First-principles data

r²SCAN+rVV10 predicts that the band of the bend of OH bonded to Si (the lower in wavenumber of 2 such; one mode per cell) at the reacting site after the step O-SiH2I* + H2O → O-SiH2(OH)* + HI (earlier: SiH2I2 binds at O-H and loses I as HI) on α-cristobalite SiO2(101) surface with 4.9 single silanol groups per nm² (1.6 nm² per periodic cell) (remark: not checked against measurements; the product may have lower forms) has an IIR per cell (E ⊥ surface) of 26 km/mol.
TASK gives the O_N centre near the interface of Al2SiO5-capped GaN(0001) (interface 1 (Al2SiO5 on Ga-polar GaN(0001)), 4.1 Å into the GaN) (remark: one site in one model; shallow levels aren't counted) a stable charge from the valence band maximum to the conduction band minimum of GaN of 1 e.
r²SCAN-D4//rev-vdW-DF2 predicts that solid Cr(C7H8)(C7H5N) (C7H8 has SMILES Cc1ccccc1, C7H5N has SMILES N#Cc1ccccc1) (molecular crystal, space group Pbca, 8 formula units per primitive cell) (remark: the same calculation in rev-vdW-DF2 missed its lab check on differences between like compounds) has an electronic sublimation energy (no vibrational corrections) of 103.7 kJ mol⁻¹, an enthalpy of sublimation at 298 K of 98.1 kJ mol⁻¹ and a D4 London dispersion contribution to the sublimation energy (no vibrations) of 61.3 kJ mol⁻¹.
HSE predicts that a nearest-neighbor Zn_Ga–F_i pair in wurtzite GaN (P63mc) (charge -1, spin 1/2, about Cs symmetry, nucleus: F with 1 Zn at 1.96 Å, 1 N at 2.19 Å and 2 Ga at 2.20 Å, part of the defect, 2.19 Å from the atom with the most spin) has an integrated spin magnetization in the atom's Voronoi volume of 0.069 electrons, a site-projected net spin of s character (PAW sphere) of 0.003 electrons and a PAW-sphere p spin population of the atom of 0.063 electrons.
HSE predicts that o-ZrO2 (Pca21) with 12.5 cation % Al filled layer by layer into adjacent cation planes stacked along [001] and compensating vacancies at 3.12% of the O positions (fully relaxed Zr28Al4O62 supercell, single-domain, x_1 along the long axis and x_3 along P, with P referenced to fluorite) (remark: not checked against measurements; the polar phase is strongly distorted; uncertain, as one strain is very soft) has a piezoelectric charge constant d33 of -11.0 pm/V, a piezoelectric charge constant d31 of -42.7 pm/V, a piezoelectric charge constant d32 of -11.2 pm/V, a piezoelectric charge constant d15 of -64.9 pm/V and a piezoelectric charge constant d24 of 16.1 pm/V.
RPBE//r²SCAN+rVV10 gives the reaction HCl(g) → Cl(surface) + 1/2 H2(g) on initially adsorbate-free p(2×2) buckled-dimer Si0.5Ge0.5(100), bearing 4.9 adsorbed Cl atoms per nm² (1.23 nm² slab cell) (remark: r2SCAN+rVV10 missed its lab check on metals; one random arrangement of the alloy) a mean differential reaction energy over the range from zero to this coverage of -1.15 eV.
r²SCAN+rVV10 predicts that Sn(NMe2)4 adsorbed on clean Ta(110) (coverage 0.81 per nm², reacted: split into SnC6H18N3 (on Ta), C2H4N (on Ta) and 2 × H (on Ta), 1 Sn-N and 2 C-H bonds opened) has a shortest bond length between an Sn atom of the adsorbate and an Ta atom of the surface of 2.86 Å, a shortest bond length between an N atom of the adsorbate and an Ta atom of the surface of 2.17 Å, a shortest bond length between an C atom of the adsorbate and an Ta atom of the surface of 2.22 Å and a shortest bond length between an H atom of the adsorbate and an Ta atom of the surface of 1.92 Å.
RPBE//r²SCAN+rVV10 gives the etch step (*N)3Si(NH2) + HF(g) + H2O(g) → (*N)3SiF + H2O(g) + NH3(g) (HF replacing NH2, with H2O as the proton's relay) on β-Si3N4(10-10) with 4.5 × 10¹⁴ NH2/cm² and 4.5 × 10¹⁴ NH/cm² (A_cell = 1.32 nm²) (remark: r2SCAN+rVV10 missed its lab check on barriers) an E(TS) − E(separated reactants) of -0.07 eV and a transition-state energy relative to the adsorbed products of 1.31 eV.
rev-vdW-DF2 predicts that the reaction Mo((CH3)3CN)2(N(CH3)2)2* → Mo((CH3)3CN)2(N(CH3)2)* + N(CH3)2* on Mo(110) precovered with 9.1 CO per nm² (1.75 nm² cell) (remark: this method missed its lab check on clean surfaces' barriers; any barrier to entering the layer is left out) has an apparent activation energy relative to the gas-phase reactant of -1.21 eV.
optB88-vdW//rev-vdW-DF2 gives CO2 on Ru/Si-terminated CsCl-type RuSi(110) precovered with 12.3 O atoms per square nanometre (slab cell with a surface area of 0.97 nm²) (remark: the same calculation in rev-vdW-DF2 missed its lab check on clean surfaces; the surface itself rearranges; the layer has a lower arrangement that the search missed; the search may have missed a lower arrangement of the layer; may include a further rebuilding of the surface) a ΔE_ads (negative for stable adsorption) of -0.32 eV and an adsorption energy difference from the bare surface (positive if weaker) of -0.11 eV.
optB88-vdW//rev-vdW-DF2 predicts that RhCl(PF3)2* + Si* → Rh(PF3)2* + SiCl* on Rh(211) predosed to 4.5 Si per nm² (slab cell with a surface area of 1.78 nm²) (remark: the same calculation in rev-vdW-DF2 missed its lab check on clean surfaces' barriers; a bond is so stretched that an adsorbate may be little more than its pieces; it may split as it lands) has a reaction barrier referenced to the separately adsorbed reactants of 0.61 eV.
r²SCAN with half a core hole predicts that an O atom (of a hydroxyl; neighbours Ga at 1.93 Å (which has 5 O), Ga at 2.11 Å (6 O), In at 2.62 Å (6 O); H at 0.982 Å; 0.98 Å from the defect) at interstitial H (charge +1; as a hydroxyl; nearest metals Ga at 2.4 Å, In at 2.6 Å, Ga at 2.6 Å, In at 2.9 Å and In at 2.9 Å) in amorphous InGaZnO_x (In/Ga/Zn molar ratio 3/1/1) (remark: such values missed their lab check; a learned potential made the glass) has an O K-edge XAS onset shift vs. the same atom in the defect-free structure of 1.91 eV and an O K-edge absorption centroid shift relative to the same atom without the defect of 1.09 eV.
LAK on r²SCAN geometries predicts that an O atom (bonded to 1 Ga and 2 Zn; 3.02 Å from the defect) at an O vacancy holding one H (charge -1; as H on metal; the missing O was bonded to 1 Ga and 3 Zn; nearest metals Zn at 1.5 Å, Ga at 1.7 Å, Zn at 2.0 Å, Zn at 2.3 Å and Ga at 3.4 Å) in amorphous InGaZnO_x (In/Ga/Zn molar ratio 1/3/6) (remark: such values missed their lab check; a learned potential made the glass; metals trap two of the electrons, and in HSE06 such forms are almost never as stable as charge +1) has a NQCC C_Q for ¹⁷O of 4.25 MHz.
r²SCAN gives an O atom (of a hydroxyl; neighbours Ga at 1.86 Å (which has 5 O), In at 2.16 Å (5 O); H at 1.026 Å; 1.03 Å from the defect) at interstitial H (charge +1; as a hydroxyl; nearest metals In at 2.3 Å, Ga at 2.4 Å, Ga at 2.7 Å, In at 3.0 Å and In at 3.2 Å) in amorphous In-Ga oxide (In:Ga = 2:1) (remark: such values missed their lab check; a learned potential made the glass; the sign means little, as η is near 1) a NQCC C_Q for ¹⁷O of -3.85 MHz and an electric-field-gradient (EFG) asymmetry η of 0.87.
r²SCAN on r²SCAN+rVV10 geometries predicts that the reaction Si-O + H2S → Si-SH + H-O of one molecule with one Si-O bond in Si30C10O55H30 supercell representing OSG (SiCOH) with 1 terminal methyl per 3 Si (one 1.63 Å bond chosen for a low-energy final state, first coordination shell 3 O + 1 C around the attacked Si and 2 Si around the leaving O, whose bond angle is 151°) (remark: barely checked against measurements; the glass is a bond-switching model; probably about 0.2 eV too low, to judge by coupled cluster on molecules) has an energy of the activated complex relative to the free gas and the bare glass of 1.92 eV and a barrier to reaction from the molecule's energetically most favourable state beside the bond of 1.59 eV.
HSE predicts that a Si dangling bond (backed by three Si, a model of the Pb1 centre) with added CH3 near the interface of Si4O5N2 on Si(001) (1.1 Å into the Si from interface 2) (remark: one site in one model; shallow levels aren't counted; a lower structure may be missing; its depth differs with its charge) has a charge state stable for all Fermi levels in the Si band gap of 0.00 e.